First-principles data

formula & space group & case & functional & remark & result \\
\hline
theta-alumina & C2/m & N_O–Va_O pair, charge 0, spin 1/2, on the O site with 3 Al at a mean 1.83 Å and the O site with 4 Al at a mean 1.93 Å, about Cs symmetry, nucleus: O with 3 Al at 1.75 to 1.87 Å, 3.41 Å from the atom with the most spin, mean of 2 alike & hybrid DFT (HSE06) & this charge is never the stable one & isotropic ¹⁷O hyperfine coupling a -8.45 MHz; axial ¹⁷O hyperfine coupling b (A∥ = a + 2b) -1.98 MHz; quadrupole coupling eQVzz/h of ¹⁷O 3.99 MHz; field-gradient asymmetry η 0.24; net spin on the atom (in its Voronoi cell) 0.018 electrons; net s spin on the atom (in its PAW sphere) 0.001 electrons \\
monoclinic hafnium oxide & P21/c & Nb_Hf–Si_Hf pair, charge 0, spin 1/2, about C1 symmetry, nucleus: O with 1 Nb at 2.01 Å and 2 Hf at 2.15 to 2.18 Å, 2.01 Å from the atom with the most spin & PBEsol on HSE06 geometries & - & isotropic ¹⁷O hyperfine coupling a 3.24 MHz; axial ¹⁷O hyperfine coupling b (A∥ = a + 2b) -2.89 MHz; quadrupole coupling eQVzz/h of ¹⁷O -0.96 MHz; net spin on the atom (in its Voronoi cell) 0.022 electrons \\
monoclinic zirconia & P21/c & Cl_O–Nb_Zr pair, charge +1, spin 1/2, on the O site with 3 Zr at a mean 2.09 Å, about C1 symmetry, nucleus: O with 1 Nb at 2.03 Å and 3 Zr at 2.16 to 2.29 Å, 2.03 Å from the atom with the most spin & PBEsol on HSE06 geometries & - & isotropic ¹⁷O hyperfine coupling a 0.41 MHz; axial ¹⁷O hyperfine coupling b (A∥ = a + 2b) -8.19 MHz; quadrupole coupling eQVzz/h of ¹⁷O -0.99 MHz; net spin on the atom (in its Voronoi cell) 0.063 electrons \\